Crystal  Space group  Case  Functional  Remark  Result
a-SiO2 slab with 4.1 surface OH per nm²  -  reaction Mo(MeCp)(CO)2(NO) → Mo(MeCp)(CO)(NO)* + CO (Mo(MeCp)(CO)2(NO) = dicarbonyl(methylcyclopentadienyl)(nitrosyl)molybdenum), 1.45 nm² cell, gas at 10 Pa  transition-state theory on r2SCAN+rVV10  this method missed its lab check on sticking probabilities; a lower path may exist; one patch of a glass that a learned potential made; the slab has a lower form; with estimated vibrations  common logarithm of the net per-site reaction rate in s⁻¹ at 150 °C, competition from other reactions ignored -11.9; common logarithm of the net per-site reaction rate in s⁻¹ at 250 °C, competition from other reactions ignored -10.0; common logarithm of the net per-site reaction rate in s⁻¹ at 350 °C, competition from other reactions ignored -8.7; common logarithm of the net per-site reaction rate in s⁻¹ at 450 °C, competition from other reactions ignored -7.8
(2×1)-reconstructed Si(001) with all other surface sites left bare  -  band of the bend of SiH bonded to Ge and two Si (mixed with the motion of the slab's own bonds; the lower in wavenumber of 2 such; one mode per cell) at the reacting site after the step SiH2* → SiH* + H* (bridging neighbouring atoms of two dimers in one row (Si and Ge)), 2.4 nm² cell  r2SCAN+rVV10  the product may have lower forms  weight of the assigned motion in the band 54 %
surface decomposition of PH2* to PH* + H* on the Al termination of RuAl(100)  -  -  harmonic transition-state theory on rev-vdW-DF2  this method missed its lab check on barriers; the saddle has no imaginary mode on a rigid slab  decadic logarithm of the forward rate coefficient in s⁻¹ at 200 °C 8.6; decadic logarithm of the forward rate coefficient in s⁻¹ at 300 °C 9.3; decadic logarithm of the forward rate coefficient in s⁻¹ at 400 °C 9.8; log10(k_rev/s⁻¹) at 300 °C, per site at unit coverages 9.0
an adlayer of NO on Si-terminated hexagonal MoSi2(10-11)  -  1.07 nm² cell  rev-vdW-DF2  not checked against measurements; at best metastable in rev-vdW-DF2  integral adsorption energy per adsorbate at 0.9 nm⁻² (negative if bound) -2.49 eV
the gas-phase dissociative ionization e⁻ + CoBr(CO) → CoBr⁺ + CO + 2 e⁻  -  -  CCSD(T)//ωB97X-D3(BJ)  not checked against measurements  0 K thermochemical limit for the reaction 10.43 eV
gaseous BH3(CO)⁻  -  doublet, anion of: carbonyltrihydridoboron  ωB97X-D3(BJ)  -  highest Hirshfeld spin population among the hydrogen atoms 0.03; Hirshfeld spin on the bound CO 0.82
In-Ga-Zn oxide (amorphous, 5:1:3 metal atomic ratio)  -  O atom (bonded to 4 In; 3.89 Å from the defect) at an O vacancy holding one H (charge +1; as H on metal; the missing O was bonded to 3 In and 1 Zn; nearest metals In at 2.0 Å, In at 2.2 Å, Zn at 2.2 Å, In at 2.7 Å and In at 3.5 Å)  r2SCAN meta-GGA  such values missed their lab check; a learned potential made the glass  ¹⁷O quadrupolar coupling constant C_Q 1.01 MHz; EFG tensor asymmetry 0.29
tantalum  Im-3m  under a constant hydrostatic pressure of 8 GPa, in tension along [111], other stresses relaxed, stress and strain counted from the hydrostatic state  r2SCAN meta-GGA  past the first instability in r2SCAN  true stress at 22.5% elongation 27.6 GPa; true stress at 25% elongation 29.7 GPa; true stress at 27.5% elongation 31.7 GPa; true stress at 30% elongation 33.1 GPa; true stress at 32.5% elongation 34.1 GPa; true stress at 35% elongation 34.8 GPa